Task: estimate the DFT-r2SCAN result for Sm$_{2}$O$_{2}$S (samarium oxysulfide) (space group P$\bar{3}$m1, #164) (at 300 K).
Answer: κ$_{L}$ along a in a single 100 nm grain 9.5 W m⁻¹ K⁻¹, b-axis lattice thermal conductivity of a single 100 nm grain 9.5 W m⁻¹ K⁻¹ and c-axis lattice thermal conductivity of a single 100 nm grain 4.8 W m⁻¹ K⁻¹

Q: What does r2SCAN+U give for KCrV$_{2}$O$_{7}$ (space group P2/c, #13) (at 600 K)?
A: The κ$_{L}$ along a in a single 100 nm grain is 0.80 W m⁻¹ K⁻¹, the b-axis lattice thermal conductivity of a single 100 nm grain is 2.3 W m⁻¹ K⁻¹ and the c-axis lattice thermal conductivity of a single 100 nm grain is 2.9 W m⁻¹ K⁻¹.

Q: What does DFT-r2SCAN give for LuBi$_{2}$O$_{4}$Br (space group P4/mmm, #123) (at 300 K)?
A: The κ$_{L}$ along a in a single 100 nm grain is 6.2 W m⁻¹ K⁻¹, the b-axis lattice thermal conductivity of a single 100 nm grain is 6.2 W m⁻¹ K⁻¹ and the c-axis lattice thermal conductivity of a single 100 nm grain is 0.82 W m⁻¹ K⁻¹.

Task: estimate the DFT-r2SCAN result for Ca$_{2}$NbO$_{3}$N (space group Cmc2$_{1}$, #36) (at 600 K).
Answer: κ$_{L}$ along a in a single 100 nm grain 2.7 W m⁻¹ K⁻¹, b-axis lattice thermal conductivity of a single 100 nm grain 3.1 W m⁻¹ K⁻¹ and c-axis lattice thermal conductivity of a single 100 nm grain 3.9 W m⁻¹ K⁻¹

Task: estimate the DFT-r2SCAN result for Gd$_{2}$GeO$_{5}$ (space group Pnma, #62) (at 600 K).
Answer: κ$_{L}$ along a in a single 100 nm grain 1.9 W m⁻¹ K⁻¹, b-axis lattice thermal conductivity of a single 100 nm grain 3.4 W m⁻¹ K⁻¹ and c-axis lattice thermal conductivity of a single 100 nm grain 1.8 W m⁻¹ K⁻¹

Q: What does r2SCAN+rVV10 give for Ca2Bi (space group I4/mmm) (at 600 K)?
A: The κ$_{L}$ along a in a single 100 nm grain is 1.2 W m⁻¹ K⁻¹, the b-axis lattice thermal conductivity of a single 100 nm grain is 1.2 W m⁻¹ K⁻¹ and the c-axis lattice thermal conductivity of a single 100 nm grain is 0.81 W m⁻¹ K⁻¹.

Task: estimate the DFT-r2SCAN result for Ca2LaRuO6 (space group Pc) (absolute temperature 600 K).
Answer: κ$_{L}$ along a in a single 100 nm grain 1.3 W m⁻¹ K⁻¹, b-axis lattice thermal conductivity of a single 100 nm grain 1.3 W m⁻¹ K⁻¹ and c-axis lattice thermal conductivity of a single 100 nm grain 1.3 W m⁻¹ K⁻¹

Task: estimate the r2SCAN+U result for BaCoV$_{2}$O$_{8}$ (space group P$\bar{3}$, #147) (at 300 K).
Answer: κ$_{L}$ along a in a single 100 nm grain 2.5 W m⁻¹ K⁻¹, b-axis lattice thermal conductivity of a single 100 nm grain 2.5 W m⁻¹ K⁻¹ and c-axis lattice thermal conductivity of a single 100 nm grain 1.5 W m⁻¹ K⁻¹

Q: What does DFT-r2SCAN give for TaNbO5 (space group Cc) (at 600 K)?
A: The κ$_{L}$ along a in a single 100 nm grain is 2.0 W m⁻¹ K⁻¹, the b-axis lattice thermal conductivity of a single 100 nm grain is 1.7 W m⁻¹ K⁻¹ and the c-axis lattice thermal conductivity of a single 100 nm grain is 1.4 W m⁻¹ K⁻¹.

Q: What does DFT-r2SCAN give for post-perovskite calcium ruthenium trioxide (at 600 K)?
A: The κ$_{L}$ along a in a single 100 nm grain is 10 W m⁻¹ K⁻¹, the b-axis lattice thermal conductivity of a single 100 nm grain is 3.1 W m⁻¹ K⁻¹ and the c-axis lattice thermal conductivity of a single 100 nm grain is 5.9 W m⁻¹ K⁻¹.

Q: What does DFT-r2SCAN give for BaCaSi (space group Pnma, #62) (at 300 K)?
A: The κ$_{L}$ along a in a single 100 nm grain is 1.1 W m⁻¹ K⁻¹, the b-axis lattice thermal conductivity of a single 100 nm grain is 1.6 W m⁻¹ K⁻¹ and the c-axis lattice thermal conductivity of a single 100 nm grain is 1.4 W m⁻¹ K⁻¹.

Task: estimate the DFT-r2SCAN result for Sr$_{2}$Ag(PO$_{4}$)$_{2}$ (space group C2/m, #12) (at 600 K).
Answer: κ$_{L}$ along a in a single 100 nm grain 1.2 W m⁻¹ K⁻¹, b-axis lattice thermal conductivity of a single 100 nm grain 1.3 W m⁻¹ K⁻¹ and c-axis lattice thermal conductivity of a single 100 nm grain 0.99 W m⁻¹ K⁻¹

Task: estimate the r2SCAN+rVV10 result for CsFe$_{2}$S$_{3}$ (space group Cmcm, #63) (at 300 K).
Answer: κ$_{L}$ along a in a single 100 nm grain 0.76 W m⁻¹ K⁻¹, b-axis lattice thermal conductivity of a single 100 nm grain 0.52 W m⁻¹ K⁻¹ and c-axis lattice thermal conductivity of a single 100 nm grain 4.0 W m⁻¹ K⁻¹

Task: estimate the r2SCAN+U result for MnF3 (space group C2/c) (at 600 K).
Answer: κ$_{L}$ along a in a single 100 nm grain 2.3 W m⁻¹ K⁻¹, b-axis lattice thermal conductivity of a single 100 nm grain 1.8 W m⁻¹ K⁻¹ and c-axis lattice thermal conductivity of a single 100 nm grain 2.5 W m⁻¹ K⁻¹

Task: estimate the r2SCAN+rVV10 result for Cs$_{3}$Lu$_{2}$Cl$_{9}$ (space group R$\bar{3}$c, #167) (at 300 K).
Answer: κ$_{L}$ along a in a single 100 nm grain 0.39 W m⁻¹ K⁻¹, b-axis lattice thermal conductivity of a single 100 nm grain 0.39 W m⁻¹ K⁻¹ and c-axis lattice thermal conductivity of a single 100 nm grain 0.41 W m⁻¹ K⁻¹

Q: What does DFT-r2SCAN give for YAgW$_{2}$O$_{8}$ (space group C2/m, #12) (at 300 K)?
A: The κ$_{L}$ along a in a single 100 nm grain is 1.2 W m⁻¹ K⁻¹, the b-axis lattice thermal conductivity of a single 100 nm grain is 1.1 W m⁻¹ K⁻¹ and the c-axis lattice thermal conductivity of a single 100 nm grain is 1.2 W m⁻¹ K⁻¹.